{"compound": "trigonal InGa₃Se₄ (indium gallium selenide)", "space_group": "P3m1", "system": "Te replacing Se (site 3 of 4), site fraction 1/16", "method": "PBE+D3(BJ)", "lattice constant a [angstrom]": 3.848, "unit-cell parameter c [angstrom]": 16.17, "⟨d_NN⟩ (dopant site, 3-fold coordination) [angstrom]": 2.781, "relative change in volume per atom [%]": 1.445}
{"compound": "orthorhombic Al₆CuPtNi₂Co₂", "space_group": "Pmm2", "method": "PET-OMat-S (machine-learned potential)", "ΔH_f [eV/atom]": -0.6}
{"compound": "tetragonal ZrO₂ (zirconium oxide)", "space_group": "P4₂/nmc", "system": "(100) slab, 5.4 Å thick film", "method": "PBE", "electron affinity [eV]": 2.3, "observed": "ZrO2 (phase not stated): electron affinity 2.4 eV"}
{"compound": "CuAu-I GaAlAs₂", "method": "HSE06", "calculated VBM–CBM gap [eV]": 1.9}
{"compound": "tetragonal Al₂AsP", "space_group": "P4̄m2", "system": "neutral Al on the As site, supercell size: 32 atoms", "method": "r2SCAN", "calculated largest gap near E_F [eV]": 0.361, "calculated E_gap (HOMO-LUMO) [eV]": 0.361}
{"compound": "Al3In2P3Sb2", "space_group": "Cm", "method": "PET-MAD-S 1.6 (machine-learned potential)", "bulk modulus [GPa]": 61}
{"compound": "CoSi₂ (cobalt silicide)", "system": "film, in (110) orientation,, around 9 angstroms thick, outermost silicon swapped out for tungsten", "method": "r2SCAN", "density of states N(E) averaged over approximately E_F ± 0.2 eV [states/eV per atom]": 0.554, "spin polarization near the Fermi level [%]": -14.82, "max. atomic spin moment m_s [Bohr magnetons]": 0.446}
{"compound": "monoclinic Fe-Pt-Pd-Ni compound Fe₃Pt₂Pd₃Ni₄", "space_group": "P2/m", "system": "Cu replacing Ni (next to 4 Fe, 2 Ni, 3 Pd and 3 Pt), 12.5% Cu-doped", "method": "PBEsol", "lattice constant a [angstrom]": 5.255, "lattice parameter b [angstrom]": 3.680, "unit-cell parameter c [angstrom]": 8.271, "⟨d_NN⟩ (dopant site, 12-fold coordination) [angstrom]": 2.620, "relative change in volume per atom [%]": 0.227}
{"compound": "rock-salt CaSe", "space_group": "Fm-3m", "system": "(110) surface, 8.3 Å film", "method": "LDA", "calculated minimum direct energy gap [eV]": 1.983, "observed": "bulk CaSe (NaCl structure, Fm-3m): smallest direct gap 4.9 eV (2 K, at X)"}
{"compound": "tetragonal BaPdF₄ (barium palladium fluoride)", "space_group": "I4/mcm", "system": "neutral vacant Pd site, 24-atom supercell, elemental reference states", "method": "PW91", "defect formation enthalpy ΔH_f [eV]": 2.4}
{"compound": "CoNiF4", "space_group": "Cmmm", "system": "Cr substituting for Co, 1 in 4", "method": "PBE", "net magnetic moment of the simulation cell (spin only) [Bohr magnetons]": 4.571}
{"compound": "trigonal AlIn₅P₆ (aluminum indium phosphide)", "space_group": "P31m", "method": "PET-OMAD-S (machine-learned potential)", "ΔH_f [eV/atom]": -0.3}